Simulation summary

- GaTe (R3m), sheet, 4 layers: HSE06@PBE (remark: doubtful) electron affinity χ 3.98 eV
- Mg2SnS3(10-10) surface (P-3m1, #164), 6.6 Å film: r2SCAN+D3(BJ) electron affinity χ 3.44 eV